When the (110) surface of MgZnSe2 (space group P4/mmm) (10.9 Å film) is calculated with DFT-PBE (remark: doubtful), the density of states within about 0.2 eV of the Fermi level is 0.067 states/eV per atom.
When the (001) facet of cubic silver (Ag) (space group Fm-3m) (4.0 Å thick film) is calculated with DFT-PBE, the density of states within about 0.2 eV of the Fermi level is 0.314 states/eV per atom.